Computed values

| formula | space group | system | experiment | theory | remark | result |
|---|---|---|---|---|---|---|
| SnTiS2Se2 | - | 2D sheet, with the lattice vectors of SnGeS2Se2 | - | DFT-PBEsol | - | density of states within about 0.2 eV of the Fermi level 0.266 states/eV per atom |
| L12 Fe3Al | Pm-3m | - | Fe3Al (bcc, CsCl superlattice): ordered moment 1.46 μB (for Fe, Fe I site) | WC | - | density of states within about 0.2 eV of the Fermi level 0.527 states/eV per atom; mean Fermi velocity 2.930 10⁵ m/s; spin polarisation near the Fermi level -27.78 %; largest spin moment on one atom 2.338 μB |
| MoAg | #65 | - | - | DFT (LDA) | - | density of states within about 0.2 eV of the Fermi level 0.693 states/eV per atom; mean Fermi velocity 5.646 10⁵ m/s |
| NbTa2C3 | #164 | - | - | rev-vdW-DF2 | - | density of states within about 0.2 eV of the Fermi level 0.329 states/eV per atom |
| NiFe | #221 | - | Fe0.5Ni0.5 (alloy, Fm-3m): ordered moment 2.54 μB (single crystal, for Fe, 300 K, disordered, neutron scattering) | DFT-PBE | - | density of states within about 0.2 eV of the Fermi level 1.603 states/eV per atom; mean Fermi velocity 2.640 10⁵ m/s; spin polarisation near the Fermi level -79.18 %; largest spin moment on one atom 2.809 μB; energy relative to the P4/mmm structure 146.9 meV/atom |
| Tl2SbBi | #123 | uniaxial strain ε = +1% along [001] | - | DFT-PBEsol | - | density of states within about 0.2 eV of the Fermi level 0.509 states/eV per atom; mean Fermi velocity 6.457 10⁵ m/s; energy relative to the unstrained cell 0.470 meV/atom; uniaxial stress, positive in tension 0.324 GPa |
| Sn2Cd2SeTe3 | #25 | - | - | DFT (LDA) | - | density of states within about 0.2 eV of the Fermi level 0.227 states/eV per atom |
| NbCrAlC | #187 | +2.4% equibiaxial strain in (11-20), other strain components zero | - | AM05 | - | density of states within about 0.2 eV of the Fermi level 0.728 states/eV per atom |
| BaSrRu2O6 | #44 | biaxially strained by -2% in the (001) plane | - | DFT (LDA) | doubtful | density of states within about 0.2 eV of the Fermi level 0.841 states/eV per atom; energy relative to the unstrained cell 9.358 meV/atom |
| TiCoNi2Ge4 | Pm | - | - | DFT-PBEsol | - | density of states within about 0.2 eV of the Fermi level 0.663 states/eV per atom |
| SnCdS2 | #99 | - | - | rev-vdW-DF2 | doubtful | density of states within about 0.2 eV of the Fermi level 0.132 states/eV per atom |
| A15 Mo3Ga | Pm-3n | - | - | LDA (VWN) | - | density of states within about 0.2 eV of the Fermi level 0.459 states/eV per atom |
| TaRu3C4 | #65 | - | - | TPSS | - | density of states within about 0.2 eV of the Fermi level 0.624 states/eV per atom |
| WMo | Ama2 | - | - | DFT-r2SCAN | doubtful | density of states within about 0.2 eV of the Fermi level 0.379 states/eV per atom |
| AgCu2Al | #166 | at 4 GPa | - | optB88-vdW | - | density of states within about 0.2 eV of the Fermi level 0.267 states/eV per atom |
| Ba2TiMoO6 | #123 | uniaxial strain ε = -3.6% along [110] | - | DFT-PBEsol | - | density of states within about 0.2 eV of the Fermi level 0.230 states/eV per atom; energy relative to the unstrained cell 15.60 meV/atom; uniaxial stress, positive in tension -10.82 GPa |